{"formula": "zinc-blende BeSe", "sg": "#216", "xc": "GGA-PBEsol", "maximum phonon frequency at Γ (simulation cell) [cm⁻¹]": 611.0}
{"formula": "rhombohedral B6Si", "sg": "#166", "xc": "HSE06", "maximum phonon frequency at Γ (simulation cell) [cm⁻¹]": 1015}